LaNi₂Ge₂ (1 0 0) surface [I4/mmm, no. 139], d_slab = 6.2 Å by DFT (PBEsol) → electron work function 3.87 eV
Au (gold) [Fm3̄m, no. 225], (1 1 1) slab, d_slab = 9.4 Å by SevenNet-l3i5 (machine-learned potential) → γ_surf 0.73 J/m^2; vs experiment: Au (Fm-3m): mean surface energy 1.4 J/m² (solid-vapor)